Simulation summary

Compound & System & Method & Remark & E$_{seg}$,min (from a substitutional site in bulk RuAl, negative if bound) [eV] \\
\hline
Al-site S at the [1$\bar{1}$0] symmetric tilt Σ3 (112) grain boundary in CsCl-type RuAl & 0.87 nm² per solute atom & r²SCAN & not checked against measurements; the host has moments that may be an artifact & -0.25 \\